Calculated properties

Formula  Space group  System  Theory  Remark  Result
cubic Y2O3  Ia-3  interstitial Al  r2SCAN meta-GGA  this charge state isn't settled  distance from the Al atom to its nearest neighbour, O (charge +2) 1.74 Å; distance from the Al atom to its nearest neighbour, O (charge 0) 1.86 Å; distance from the Al atom to its nearest neighbour, O (charge -1) 1.82 Å
gaseous MoMeF2  -  name: difluoro(methyl)molybdenum  ωB97M-V//ωB97X-D3(BJ)  -  Mo 4d share of the orbital emptied by vertical ionization 79 %; F 2p share of the orbital emptied by vertical ionization 18 %; root-mean-square radius of the orbital emptied by vertical ionization 1.2 Å
one Sn atom on free-standing monolayer h-BN with a 21.8° tilt boundary of pentagons and heptagons, with B-B bonds  -  -  HSE06+rVV10 on r2SCAN+rVV10 geometries  the same calculation in r2SCAN+rVV10 missed its lab check  binding energy (at its deepest site, against the free atom, positive if bound) 0.89 eV; energy relative to the free atom (at the transition state for passing through) 5.27 eV; energy relative to an adatom on the pristine sheet (at its deepest site) -0.36 eV; energy relative to an adatom on the pristine sheet (at the transition state for passing through) 5.80 eV
Si–O scission in SiO2 by F⁻(aq) with NH4⁺(aq) (cluster model: Si(OH)3-OSiH3)  -  3 further explicit waters, etchant at 1 mol/L, its parts already together, associative path  ωB97M-V/C-PCM//B3LYP-D4  this method missed its lab check; the change with temperature is unreliable  log10 of the Eyring rate per bond in s⁻¹ (80 °C, 1 mol/L of preassociated etchant) 2.4
gaseous PtCl⁺  -  triplet, cation of: platinum monochloride  ωB97M-V//ωB97X-D3(BJ)  the singlet is spin-contaminated, so the true gap is probably about twice this  electronic energy of the singlet relative to the triplet 0.15 eV
monoclinic hafnium oxide  P2_1/c, monoclinic  Sr_{Hf}–Si_{Hf}, charge -2, C1 symmetry, local vibrational mode: the 2nd highest of 3  HSE06 at r2SCAN's lattice  its lab check passed, but had no case like this  harmonic wavenumber 895 cm-1
gas-phase dissociative electron attachment e⁻ + MoCl4(OtBu) → MoCl3(OtBu)⁻ + Cl  -  -  r2SCAN-D4//ωB97X-D3(BJ)  not checked against measurements  thermochemical threshold energy at 0 K 0.59 eV
SiH3SiH2SiH2/CoSi2(111) (Si termination, CH2CHCH2 precoverage 6.3 nm⁻²)  -  1.12 nm² cell  rev-vdW-DF2  this method missed its lab check on clean surfaces; the surface itself rearranges; the layer rearranges into a higher form than its reference, and a lower one may exist; an adsorbed state may be short-lived; the search may have missed a lower arrangement of the layer  formation energy (against SiH4(g) and H2(g)) 0.90 eV
a parallel bilayer of InSe sliding from AbbA BccB to AbbA CaaC stacking  -  under a vertical pressure of 4 GPa, sites lettered from the bottom, anions in capitals  optB86b-vdW  not checked against measurements; sensitive to the choice of valence shells  sliding barrier 67.13 meV per unit cell; sliding barrier per area 4.792 meV/Å²; peak interlayer shear stress 1034 MPa
underdense amorphous InGaZnO4 of density 5.53 g/cm³  -  Ga atom (neighbours O at 1.76, 1.86, 1.90 and 2.13 Å; nearest metal Zn at 2.76 Å; 2.57 Å from the defect) at an O vacancy (charge +2; the missing O was bonded to 1 In and 2 Ga; nearest metals In at 2.1 Å, Ga at 2.6 Å, Ga at 2.6 Å, In at 3.3 Å and Zn at 3.4 Å)  HSE06 ΔSCF on r2SCAN geometries  not checked against measurements; a learned potential made the glass; without the cell's charged background, about 0.2 eV higher per unit of positive charge  core-level Ga 2p binding-energy shift (relative to its element's mean in the defect-free film) 0.88 eV
P42/nmc tetragonal HfO2, Mg on 6.25% of cation sites, compensating O vacancies on 3.12% of O sites  -  clamped to the polar phase's (111) plane at +2% biaxial strain, in its own lowest orientation, one quasi-random Hf30Mg2O62 cell  DFT (PBEsol)  the same calculation in r2SCAN+rVV10 missed its lab check; the tetragonal cell is distorted, and is tetragonal only on average  mean static permittivity (at fixed strain) 29.1; static permittivity normal to the film (at fixed strain, with its fourfold axis at about 55° to the film's normal) 24.3; lowest principal static permittivity (at fixed strain) 20.5; middle principal static permittivity (at fixed strain) 30.3; highest principal static permittivity (at fixed strain) 36.4
reaction AlH(OH2)(g) + e⁻ → Al(OH2)(g) + H⁻(g)  -  -  r2SCAN-D4//ωB97X-D3(BJ)  not checked against measurements; a structure keeps a stray imaginary mode  thermochemical threshold energy at 0 K 2.30 eV
beta-Si3N4 (0001) surface, 6.0 NH2/nm² + 6.0 NH/nm²  -  reaction N-TaCl4* + NH3 → N-TaCl3(NH2)* + HCl (co-reactant's ligand exchange; following N-H* + TaCl5 → N-TaCl4* + HCl; the grafted Ta is bonded to one N of the surface; one surface proton has also moved), 1.50 nm² cell  HSE06-D3(BJ)//r2SCAN+rVV10  not checked against measurements; other bonds change too  reaction energy (from the separated reactants to the separated products) 0.96 eV; reaction energy (from the separated reactants to the adsorbed products, before desorption) 0.03 eV; desorption energy of the gaseous product 0.93 eV
O-site N in amorphous In-Zn mixed oxide ([In]:[Zn] = 2:1)  -  at an O site originally bonded to In at 2.11 Å, In at 2.14 Å, In at 2.16 Å, Zn at 2.39 Å, Fermi level at the conduction band minimum, against ½N2 and ½O2  HSE06 hybrid DFT  a learned potential made the glass; not checked against measurements, and a related check on crystals missed; one site in one model  formation energy (charge +1) 5.03 eV; formation energy (charge -1) 4.98 eV
Cu2O(100) with 5.6 bridging OH per 100 Å² (model for the native oxide on copper)  -  HfCl4 adsorbed on a full inhibitor layer of ethanol (bound by EtOH + OH* → C2H5O* + H2O; 5.6 per nm²), less one molecule per cell,, 1.43 nm² cell, gas at 10 Pa  transition-state theory on HSE06-D3(BJ)//r2SCAN+rVV10  not checked against measurements; with estimated vibrations  log10 of the equilibrium fractional coverage by the intact molecule, ignoring reactions (250 °C) -2.7
SiOCH model surface of methylated a-SiO2 (2.8 Si-CH3/nm², 1.4 OH/nm²)  -  2,2,6,6-tetramethyl-3,5-heptanedione (enol) adsorbed, 1.45 nm² cell, gas at 10 Pa  transition-state theory on optB88-vdW//r2SCAN+rVV10  not checked against measurements; one patch of a glass that a learned potential made; the slab may have a lower form  log10 of the equilibrium fractional coverage by the intact molecule, ignoring reactions (250 °C) -2.6